Simulation summary

crystal & symmetry & system & theory & remark & result \\
\hline
gas-phase reaction LuCl3 → LuCl2 + Cl & - & - & a collision-limit estimate on PBE0-D3(BJ) & not checked against measurements & upper-bound log10 k(p→∞) at 200 °C, with k in s⁻¹ -37.8; upper-bound log10 k(p→∞) at 300 °C, with k in s⁻¹ -28.2; upper-bound log10 k(p→∞) at 400 °C, with k in s⁻¹ -21.5 \\
hydroxylated monoclinic ZrO$_{2}$($\bar{1}$11), with 4.5 bridging OH per nm² & - & etch step *Zr + *OH + HCl(g) + H2O(g) → *Zr-Cl + H2O(g) + H2O(g) (HCl turning OH into H2O, with H2O as the proton's relay), cell area 1.33 nm² & HSE06-D3(BJ)//r²SCAN+rVV10 & not checked against measurements; a better way to the gas may need less; no saddle was found & highest overall barrier between any state and a later state, with the desorption step counted 2.24 eV \\
a-InGaZnO$_{4}$ (low density, 4.75 g/cc) & - & O atom (bonded to 2 In and 1 Zn; 3.92 Å from the defect) at interstitial H (charge -1; as a hydroxyl; nearest metals Ga at 2.3 Å, In at 2.6 Å, Zn at 3.0 Å, Ga at 3.1 Å and In at 3.1 Å) & HSE06 on r²SCAN geometries & such values missed their lab check; a learned potential made the glass; metals trap two of the electrons, and in HSE06 such forms are almost never as stable as charge +1 & ¹⁷O quadrupolar coupling constant C_Q 5.07 MHz \\
diamond cubic Si & Fd-3m & Mg on Si's site, charge -1, spin 1/2, about C3v symmetry, nucleus: Si with 3 Si at 2.32 to 2.33 Å and 1 Mg at 2.66 Å, with the most spin & PBEsol on HSE06 geometries & the isotropic part lacks core polarization & ²⁹Si a$_{iso}$ -66.8 MHz; ²⁹Si anisotropic HFCC A$_{aniso}$ (A∥ = A$_{iso}$ + 2A_aniso) -34.6 MHz \\
H at the coincidence interface of Cu(111) with Ti(0001) & - & one solute atom per 0.66 nm², matched at 4:3 surface cells, rotated by 30°, Ti strained by -0.6% and -0.6% & r2SCAN & this method missed its lab check; an idealized interface, with no sites tried inside the Ti; the conductor would break within itself first & change in ideal work of separation per segregant atom, Rice-Wang thermodynamic model, segregant on the Cu fracture surface (negative if embrittling) 0.14 eV; change in the Griffith work of interfacial separation due to the solute (solute on the Cu fracture surface) 0.03 J m⁻² \\
gas-phase bond cleavage in SiFClBrI⁻ yielding SiFClBr + I⁻ & - & - & ωB97M-V//ωB97X-D3(BJ) & not checked against measurements & E$_{diss}$ at 0 K 1.45 eV \\
interstitial H in amorphous In-Ga-Sn oxide (In:Ga:Sn = 4:1:1) & - & charge -1, with H bonded to In at 1.75 Å, and 2.47 Å from the nearest O & r2SCAN & a learned potential made the glass; this method's wavenumbers just missed their lab check & highest-frequency H vibrational mode (harmonic) 1694 cm⁻¹; Bader charge of the hydrogen atom -0.37 e \\
elementary step SiH$_{2}$I$_{2}$* + * → SiHI$_{2}$* + H* on NiSi$_{2}$(111) with Si termination & - & - & rev-vdW-DF2 & not checked against measurements & reaction energy E$_{rxn}$, non-interacting separate adsorbates -0.88 eV \\
CH$_{3}$CH$_{2}$CH$_{3}$(ads) → CH$_{3}$CH$_{2}$CH$_{2}$(ads) + H(ads) on the Ru(10$\bar{1}$5) surface & - & - & RPBE//rev-vdW-DF2 & not checked against measurements & reaction energy E$_{rxn}$, non-interacting separate adsorbates -0.21 eV \\
a free-standing (100) film of 8 cation layers cut from tetragonal (P42/nmc) HfO2 & - & indexed on a 3.6 × 3.6 × 5.2 Å cell, with 1 × (O replaced by 2 Cl) on each face per 37 Å² cell & r²SCAN on r²SCAN+rVV10 geometries & not checked against measurements; it may have no barrier to the lower form; rough, as the bare film leaves this phase; only metastable & oxygen-to-chlorine substitution energy of the bare film per O replaced by 2 Cl (reactant HCl, byproduct H$_{2}$O, negative if favorable) -1.792 eV \\
interstitial H in amorphous In-Zn oxide (In:Zn = 1:1) & - & mean over sites & HSE06 + transition-state theory with r²SCAN prefactors & a learned potential made the glass; not checked against measurements; only 6 of 28 sites gave a value; in r2SCAN it would probably ionise first at some sites; a larger cell would probably lower r2SCAN's barrier at most sites & log10 rate constant (s⁻¹) at 100 °C for transfer of H from metal to oxygen forming OH, lowest-barrier path, charge state -1 2.2; log10 rate constant (s⁻¹) at 250 °C for transfer of H from metal to oxygen forming OH, lowest-barrier path, charge state -1 5.3; log10 rate constant (s⁻¹) at 400 °C for transfer of H from metal to oxygen forming OH, lowest-barrier path, charge state -1 7.0 \\
pristine W(110) & - & Mo atom (in Cl2Mo; bonded to 2 Cl, and to 4 W of the surface) of reacted MoCl5 (split into Cl2Mo (on W) and 3 × Cl (on W)), adsorbate coverage of 0.88 per nm² & PBEsol ΔSCF on r²SCAN+rVV10 geometries & its lab check passed, but had no case like this; its calibration, in a metal, may not carry over; other products may be lower; less sure for a transition metal in a compound & Mo 3d5/2 core-electron binding energy (CEBE) from E$_{F}$ on a scale anchored to one measured line 227.55 eV \\
Σ3 (111)[1$\bar{1}$0] symmetric tilt grain boundary in CsCl-type IrAl with interstitial O & - & solute coverage of one atom per 0.62 nm² & r2SCAN & not checked against measurements; the fracture surfaces are metastable & Δ(2γ_int) per solute atom in the Rice-Wang model, solute at its most stable site on either fracture surface (negative = embrittling) -1.16 eV; W$_{sep}$(segregated) − W$_{sep}$(clean), solute at the lowest-energy site on either fracture surface -0.30 J m⁻²; surface segregation energy from an interstitial site in bulk IrAl, solute at its most stable site on either fracture surface (negative if bound) -3.70 eV \\
elementary step Si$_{3}$H$_{8}$* + * → SiH$_{3}$SiHSiH$_{3}$* + H* on NbSi$_{2}$(10$\bar{1}$2) with Si termination & - & - & harmonic transition-state theory on rev-vdW-DF2 & this method missed its lab check on barriers; it probably has a faster way to split & log10 k$_{fwd}$ (s⁻¹) at 200 °C 11.2; log10 k$_{fwd}$ (s⁻¹) at 300 °C 11.6; log10 k$_{fwd}$ (s⁻¹) at 400 °C 11.8; 300 °C reverse rate constant per site at unit coverages, log10(k/s⁻¹) 4.4; log10 of the reaction probability per gas-surface collision at 300 °C 0.0 \\
gas-phase DEA reaction e⁻ + BeO → Be + O⁻ & - & - & CCSD(T)//ωB97X-D3(BJ) & not checked against measurements & thermodynamic energy threshold E$_{thr}$ at 0 K 3.04 eV \\
PtSi & Pnma & free-standing 0.54 nm thick (010) film, 3 atomic layers & RPBE on rescaled r²SCAN geometries & - & N(E$_{F}$) 0.348 states/(eV atom) \\